Simulation summary

[scalar-relativistic ωB97M-V] single gas-phase pair of neutral Kr and Xe atoms, lowest electronic state found, relative to the separate atoms (remark: the same calculation in r2SCAN missed its lab check on noble gases' repulsion below 80 eV): V(r = 3.5 Å) = 0.066 eV, V(r = 3.75 Å) = 0.008 eV
[scalar-relativistic LDA] single gas-phase pair of neutral B and Al atoms, lowest electronic state found, relative to the separate atoms (remark: not checked against measurements): V(r = 0.07 Å) = 8514.2 eV, V(r = 0.1 Å) = 5073.2 eV, V(r = 0.125 Å) = 3563.7 eV, V(r = 0.15 Å) = 2625.6 eV, V(r = 0.2 Å) = 1586.8 eV, V(r = 0.25 Å) = 1062.5 eV